PET-OMat-S (machine-learned potential) predicts that Au3AgIn5 [I-4m2] has an enthalpy of formation of -0.2 eV/atom.
r2SCAN+rVV10 gives P substituting for O (site 3 of 4) in SnGe3O8 [Pmmm] (1 in 32) a calculated largest energy gap near the Fermi level of 0.633 eV and a calculated E_gap (HOMO-LUMO) of 0.000 eV.
PET-OMAD-S (machine-learned potential) gives RuPt2 [No. 139] a V/N of 14 Å^3/atom.
r²SCAN gives YCu3Al2 [No. 63] an a of 9.490 Å, a b of 7.983 Å and a cell parameter along the c axis of 5.158 Å.
BEEF-vdW predicts that a sheet of SrGe2P2 [No. 166] (1 monolayer) has an E_vac − E_CBM of 3.8 eV.
PBEsol+DMFT predicts that a Mn atom occupying a Ru lattice site in Ba3Ru2NiO9 [No. 164] (1 out of 4) (remark: not the ground state) has a largest paramagnetic-state d-shell local moment at long times of 2.943 Bohr magnetons and a largest instantaneous d-shell magnetic moment of 3.169 Bohr magnetons.
N12 predicts that a (100) film of Ag2Sn (approximately 7 Å thick, with In on the outermost Sn sites) (remark: doubtful) has a DOS within ~0.2 eV of EF of 0.391 states/eV per atom.
HSE06 gives the (100) MgZn3O4 surface [No. 12] (thickness t = 11.0 Å) a γ_surf of 0.7 J m⁻².
PET-OMat-S (machine-learned potential) predicts that Sc3AlN4 [P-43m] has a V/N of 14 Å^3/atom.
PBEsol gives a neutral missing Al atom (next to 6 Al, 2 Pt, 4 Rh and 2 Ru) in RuRhPtAl3 [No. 38] (pure-element reservoirs, 24-atom supercell) a formation enthalpy of 2.9 eV.
LDA gives SbVO4 [I41md] (remark: doubtful: the moment doesn't fit the electron count, so bands are partly filled on this k-mesh) a largest local spin magnetic moment μ_spin of 1.974 Bohr magnetons.
PBEsol gives Al substituting for Ge in NaGeSbO5 [C2/c] (1 in 6) a total magnetization of the cell of 0.940 Bohr magnetons and a largest local spin magnetic moment μ_spin of 0.111 Bohr magnetons.
vdW-DF3-opt2 gives the (010) surface of YTaN2O [Pmc21] (6.1 Å film) an E_vac − E_CBM of 3.8 eV.
rVV10 predicts that a sheet of Ti2Sn3SSe9 [Cm] (2 layers) has a cleavage energy Ecl of 0.4 J m⁻².
rev-vdW-DF2 gives a sheet of TiCl2 [No. 42] (1 monolayer) a cleavage energy Ecl of 0.3 J m⁻².
r²SCAN predicts that Hf2Zr5TiC4N4 [C2/m] has a DOS within ~0.4 eV of EF of 0.295 states/eV per atom and an enthalpy of mixing ΔH_mix from the R-3m end members HfTi3C2N2 and HfZr3C2N2 of 21.68 meV/atom.
r²SCAN predicts that MnBi2GeS6 [No. 146] (remark: not the ground state) has an a of 6.702 Å and a cell parameter along the c axis of 17.54 Å.
SCAN+rVV10 predicts that Ti4Ru5Si [No. 123] has a DOS within ~0.2 eV of EF of 0.155 states/eV per atom.
B3LYP predicts that Ge3Si11 [No. 8] has a calculated largest energy gap near the Fermi level of 1.765 eV and a calculated E_gap (HOMO-LUMO) of 1.765 eV.
r²SCAN predicts that a Cr atom occupying a vanadium lattice site in Ta2V3Mo [No. 166] (1 out of 12) has a substitution energy E_sub of 0.3 eV.
r2SCAN+D3(BJ)-ATM gives Cd substituting for Al (4-fold site) in Ca2Al2O5 [Ima2] (1 in 8) a substitution energy E_sub of 7.5 eV.
HSE06 gives the (010) SnGe4C surface [No. 8] (thickness t = 3.8 Å) an ionization potential (IP) of 5.0 eV.
TM predicts that neutral Fe on the Pt site in Fe9Pt2Ni [No. 123] (pure-element reservoirs, 48-atom supercell) (remark: doubtful: it includes the strain energy of another functional's geometry) has a formation enthalpy of 0.9 eV.
r²SCAN predicts that the (101) Sc2Cu2Sn surface [No. 127] (thickness t = 7.8 Å) has a DOS within ~0.2 eV of EF of 0.601 states/eV per atom.